crystal, case, functional, shortest P(adsorbate)-Co(surface) bond length [Å]
PH3 on Co(0001)-(1×1)-H with H in fcc hollow sites, "adsorbed as the whole molecule, 1.19 per square nanometre", vdW-DF2, 2.35